Within DFT-PBEsol, Ag_Al at the Σ3 (112)[1-10] STGB in CsCl-type NiAl (1 solute atom per 0.80 nm²) (remark: not checked against measurements) is found to have an E_seg at the most stable segregation site, relative to a substitutional site in bulk NiAl (negative if bound) of -0.38 eV. the gas-phase reaction MoOF3 → MoF3 + O was studied in a collision-limit estimate on ωB97M(2)//PBE0-D3(BJ) with Lindemann falloff (remark: not checked against measurements), where its log10 of the upper limit to the rate constant in s⁻¹ at 300 °C in 100 Pa of N2 equals -38.3. One Ar atom in porous organosilicate glass (SiCOH) with two methyl groups to three Si (modelled as Si27C18O45H54) (at one cell's bottleneck, centred 2.52 Å from the nearest atom of the undisturbed glass, closest contact Ar to H 2.83 Å) was studied in PBE0-D3(BJ) on r2SCAN+rVV10 geometries (remark: not checked against measurements; the glass is a bond-switching model), where its activation energy of permeability (peak of the lowest-barrier path across the glass, gas-phase reference) equals -0.09 eV and its diffusion barrier (highest point on the lowest-barrier path through the glass, relative to the lowest-energy site) equals 0.10 eV. gaseous LaCl2(NCO) was studied in PBE0-D3(BJ), where its La-Cl bond distance, center to ligand equals 2.579 Å, its La-N bond distance, center to ligand equals 2.258 Å, its IAO atomic charge at the La center equals 1.27 e and its q_Bader(La), central atom equals 2.15 e. an interstitial O2 molecule in amorphous In-Ga oxide (In:Ga = 2:1) (at a site beside a void where it rests at charge 0 as a triplet O2 molecule, with O bonded to In at 2.60 Å, and O bonded to In at 2.54 Å, Fermi level at the conduction band minimum, against O2 gas) was studied in DFT-r2SCAN (remark: a learned potential made the glass; not checked against measurements, and a related check on crystals missed; without dispersion; one site in one model; includes a lasting rearrangement of the glass), where its E_form, charge state 0 equals 0.48 eV, its E_form, charge state -1 equals -0.01 eV and its E_form, charge state -2 equals -1.04 eV. Within r2SCAN+rVV10, one CH4 molecule in densified amorphous SiO2 network (single-cell bottleneck in a ring containing 7 silicon and 7 oxygen atoms, center-to-nearest-atom distance 1.84 Å in the pristine glass, closest approach 1.82 Å between H and O, evaluated at the transition state) (remark: the glass is a bond-switching model) is found to have a net AIM charge on the molecule of -0.02 e, a longest molecular bond length of 1.080 Å, a maximum displacement d_max of any glass atom of 0.77 Å and a ΔE_strain of the amorphous host of 1.45 eV. Within one-shot HSE06 on r2SCAN+rVV10 orbitals and geometries, a polar o-phase (Pca21) Hf0.5Zr0.5O2 (111) film with 3 layers of metal ions and vacuum on both sides (polar axis c, Hf and Zr in alternate planes, in-plane lattice relaxed, with areas as cut, bare) (remark: not checked against measurements; the k-mesh can miss a band edge) is found to have a χ (bulk CBM, P⁺ surface) of 1.65 eV and a bulk-based EA of the negatively polarized surface of 2.84 eV. a shorted capacitor of polar (Pca21) Hf0.5Zr0.5O2 (001) between O-ended IrO2(100) electrodes (8 cation planes thick, ordered alloy, rutile IrO2 strained to fit the film, abrupt single-domain model, polarization counted from cubic fluorite, polarized from bottom to top, with one O vacancy in the outermost layer at the top interface, one per 79 Å², neutral cell, planes counted from the interface that the polarization points away from) was studied in r2SCAN+rVV10 (remark: not checked against measurements; the film became distorted at an interface), where its layer-resolved defect-induced band shift vs. EF (cation layer 7) equals -0.11 eV and its layer-resolved defect-induced band shift vs. EF (cation layer 8) equals -0.14 eV. The reaction Mo(NMe2)4 → C8H23MoN4* + H* (by C-H scission; Mo(NMe2)4 = tetrakis(dimethylamido)molybdenum) on clean (111) facet of Cu (in-plane cell area 0.88 nm²) was studied in RPBE//r2SCAN+rVV10 (remark: not checked against measurements), where its energy of the adsorbed products relative to the separated reactants, with surface annealing equals 2.44 eV. Within r2SCAN + harmonic transition-state theory on rescaled RPBE geometries and vibrations, diffusion of interstitial O in nickel (Fm-3m, cubic) (FM) (remark: the same calculation in RPBE missed its lab check on diffusivities; this functional tends to overestimate metals' moments) is found to have a log10 diffusivity (m²/s, T = 100 °C) of -14.0, a log10 diffusivity (m²/s, T = 400 °C) of -10.6, a log10 diffusivity (m²/s, T = 800 °C) of -9.0, a diffusion Ea (local Arrhenius slope, 400 °C) of 0.57 eV and a log10 of the diffusion pre-exponential factor D0 (m²/s) at 400 °C of -6.4. Within r2SCAN on HSE06 geometries, a vacancy of Hf next to a vacancy of O in monoclinic HfO2 (P21/c) (charge -1, spin 1/2, on the O site with 3 Hf at a mean 2.08 Å, about C1 symmetry, nucleus: O with 3 Hf at 2.05 to 2.15 Å, 2.59 Å from the atom with the most spin) (remark: this charge is never the stable one; in a test radical the isotropic part was over 25% off the all-electron value) is found to have a ¹⁷O A_iso of -13.7 MHz and an axial component of the ¹⁷O hyperfine tensor, (A∥ − A_iso)/2 of -9.00 MHz. Within optB88-vdW//rev-vdW-DF2, the reaction TiCpCl3* → TiCl3* + (Cp)* on Al-terminated Al3Ti(110) (remark: this method puts whole depositions too far uphill) is found to have a reaction energy E_rxn, non-interacting separate adsorbates of -0.25 eV. Within LAK on r2SCAN geometries, an O atom (bonded to 3 In and 1 Zn; 3.23 Å from the defect) at interstitial H (charge -1; as H on metal; nearest metals Zn at 1.7 Å, In at 1.9 Å, In at 2.8 Å, Zn at 3.0 Å and Zn at 3.2 Å) in amorphous phase of In-Ga-Zn-O with 3:1:2 cation stoichiometry (remark: such values missed their lab check; a learned potential made the glass; usually not the lowest form at this charge; includes a lasting rearrangement of the glass) is found to have a NQCC C_Q for ¹⁷O of 1.25 MHz. polar orthorhombic (Pca21) HfO2 with Mg on 3.12% of the cation sites and compensating vacancies on 1.56% of the O sites ((111) film at +1% biaxial strain, one quasi-random Hf31MgO63 cell, uniform polarization reversal with oxygen crossing the cation planes, through Pbcm) was studied in r2SCAN+rVV10 (remark: this method missed its lab check; real films switch at far lower fields), where its forward-switching intrinsic Ec, from the steepest gradient of the energy–polarization path equals 18.7 MV/cm and its intrinsic coercive field for backward switching, from the steepest slope of the energy path equals 17.3 MV/cm. Within ωB97X-D3(BJ), gaseous CuCp(OH2)⁺ (doublet, rearranged, cation of: aqua(cyclopentadienyl)copper) is found to have a shortest d(Cu–C) of 2.083 Å and a r(Cu-O) of 1.943 Å. A Ga atom (bonded to 4 O; 3.99 Å from the defect) at an O vacancy holding one H (charge +1; as H on metal; the missing O was bonded to 3 In and 1 Zn; nearest metals In at 1.9 Å, In at 2.2 Å, In at 2.3 Å, Ga at 3.5 Å and Zn at 3.5 Å) in amorphous phase of In-Ga-Zn-O with 2:1:1 cation stoichiometry was studied in DFT-r2SCAN (remark: not checked against measurements; a learned potential made the glass; includes a lasting rearrangement of the glass; without the cell's charged background, about 0.2 eV higher per unit of positive charge; with the core hole its sign may differ), where its Ga 1s binding energy shift without final-state effects, relative to the Ga average in the defect-free film equals -0.13 eV and its initial-state Ga 1s core-level binding energy shift relative to the same atom in the defect-free structure equals -0.18 eV. Within RPBE ΔSCF on r2SCAN+rVV10 geometries, a Xe atom (bonded to Ni of the surface) of reacted XeF2 (split into Xe (on Ni) and 2 × F (on Si)) on clean NiSi(010) surface (indexed in Pnma with b as the shortest axis) (surface coverage 0.89 nm⁻²) (remark: its lab check passed, but had no case like this; the thin slab distorts; the surface is metastable, as it has a lower form; other products may be lower) is found to have a Xe 3d5/2 core-level binding energy (CLBE, Fermi-level reference, aligned to one measured peak) of 670.23 eV. Within ωB97M-V/C-PCM//B3LYP-D4, the cleavage of the Ta–O bond by HF in water for the TaO(OH)2-OTaO(OH)2 cluster model of Ta2O5 (extra explicit waters: 3, etchant: 1 M, path: new group binds to the metal first) (remark: this method missed its lab check; includes the metal's uptake of water; the metal may hold too few waters; forms with a further bridge, which can be much lower, were left out) is found to have a Gibbs free energy of association of the separated reactants into the reactant complex at 25 °C of -82.2 kJ/mol, a free energy of the Ta–F bond-forming transition state TS1 relative to the isolated reactants at 25 °C of -47.7 kJ/mol, a Gibbs free energy of the first intermediate (bond intact, new non-water ligand on the metal) relative to the separated reactants at 25 °C of -185.4 kJ/mol, a ΔG(TS2, 2 H transfers) vs. separated reactants at 25 °C of -89.3 kJ/mol, a G_rel of intermediate 2 after coordination of a new non-water ligand to the metal and before bond cleavage (25 °C, reference: separated reactants) of -143.1 kJ/mol and a free energy of the third transition state (Ta-O bond breaking) with respect to the isolated reactants at 25 °C of -62.0 kJ/mol. As on N's site next to F on N's site in wurtzite GaN (P63mc) (charge 0) was studied in DFT-r2SCAN (remark: such values missed their lab check), where its initial-state N 1s core-level binding energy shift relative to the pristine crystal, averaged over 2 atoms at 4.4 Å from the defect center (lower value of 2 inequivalent site types at that distance) equals -0.27 eV and its N 1s BE shift vs. defect-free bulk in the initial-state approximation (single atom 4.4 Å from the defect centre, higher-valued of 2 environments at this distance) equals 0.12 eV. the reaction Ru(chd)(CO)3* → Ru(cyclo[CH2CHCHCHCHCH])(CO)3* + H* on Ru(10-15) (chd: 1,3-cyclohexadiene) was studied in RPBE//rev-vdW-DF2 (remark: this method puts whole depositions too far uphill), where its reaction energy E_rxn, non-interacting separate adsorbates equals -0.76 eV. Within HISS, nitrogen vacancy near the Si2N2O/Si(001) interface (4.6 Å from interface 2 in a-Si2N2O, coordinated by 3 Si) (remark: one site in one model; the same calculation in HSE06 missed its lab check) is found to have an effective electron correlation energy, U_eff, of the defect in charge state 0 of -0.93 eV. SiMe3Cl adsorbed on bare Ge(100), with buckled dimers (p(2×2)) (coverage 0.78 per nm², intact) was studied in RPA+rSE@PBEsol//r2SCAN+rVV10 (remark: not checked against measurements), where its E_ads (negative for stable adsorption) equals -0.57 eV. SiHI adsorbed on Si-terminated PtSi(011) (axes b < a < c) was studied in rev-vdW-DF2, where its net adsorbate charge (Bader partitioning of the electron density) equals 0.26 e, its adsorption-induced work function change at a coverage of one adsorbate per 1.58 nm² equals 0.14 eV and its highest harmonic wavenumber of the adsorbate equals 2099 cm⁻¹. Within rev-vdW-DF2, vanadium on W's site in free-standing monolayer WS2 (2H) under 2% biaxial tension (remark: a lower bound, as the guest's own compounds aren't counted; not checked against measurements) is found to have a neutral defect formation energy (W-rich, V from bcc V) of -0.05 eV and a neutral defect formation energy (S-rich, V from bcc V) of -2.50 eV.